[ωB97X-D3(BJ)] gaseous NiMe2(cod)⁺, doublet, rearranged, cation of: (1,5-cyclooctadiene)dimethylnickel: Hirshfeld charge q(Ni) = 0.22 e, Hirshfeld atomic spin population of nickel = 0.91